- Cu(100) with W in a quarter of its top layer: GGA-PBEsol (remark: the added element's arrangement is assumed) d-band centre of top-layer Cu relative to the Fermi level -2.60 eV, d-band centre of top-layer W relative to the Fermi level -0.45 eV